Simulation summary

crystal  space group  functional  computed Eg^dir [eV]
KSbTe2  R-3m  HSE06  1.66